## orthorhombic perovskite calcium zirconium sulfide, hole-type charge carriers
r2SCAN+SOC results
Seebeck coefficient at 300 K (doping 1e+18 per cm³): 424 μV/K
Seebeck coefficient at 300 K (doping 1e+19 per cm³): 236 μV/K
Seebeck coefficient at 300 K (doping 1e+20 per cm³): 103 μV/K
Seebeck coefficient at 300 K (doping 1e+21 per cm³): 60 μV/K

## CaPd(BO3)2 [R-3], at 600 K
r2SCAN results
median speed (heat carriers along the worst direction): 2.5 km/s
median lifetime (heat carriers along the worst direction): 7.6 ps